compound  symmetry  system  functional  computed bandgap [eV]
Pb₂MnO₃  P3̄m1, #164  -  DFT (PBEsol)  0.00
copper trifluoride  C2/m, #12  shear strain of +1.5% between the [010] and [001] directions  HSE06+D3(BJ)  3.24
TaNi7  C2/m  spins ferromagnetic  r2SCAN meta-GGA  0.00
ZnSnGePAs  P1, #1  (001)-plane biaxial strain: +1%  HSE06 hybrid DFT  0.50
CaSc2CSn  P4/mmm  -  HSE06 hybrid DFT  0.00
vanadium(IV) telluride  P6₃mc, #186  (0001)-plane biaxial strain: +1.5%  HSE06 hybrid DFT  0.00
La₃Y₂LuO₉  P3m1, #156  (101̄0)-plane biaxial strain: -2.25%  HSE06 hybrid DFT  4.86
Cd7HgS7Se  R3m  -  DFT (PBEsol)  0.15
In4NP3  Pmm2  -  BEEF-vdW  0.00
ZrTeSe4  C2/m  -1.5% biaxial strain in the (100) plane  evGW0@r²SCAN  1.08
Fe₂AlS₂  I4/mmm, #139  -  HSE06 hybrid DFT  0.00
AlGa₂N₂P  P3m1, #156  -  r²SCAN-L  0.00
C₆FCl₂N₃O₆  C2, #5  under an applied pressure of 1.5 GPa  CAM-B3LYP  6.60
Pb₃Ag₂Zn₂P₄  P3̄m1, #164  -  HSEsol  0.00
Ir₂CoNiSi₂  P3m1, #156  -  HISS  0.00
Zr₈Rh  I4/mmm, #139  keeping the Nb₈Rh lattice  HSE06 hybrid DFT  0.00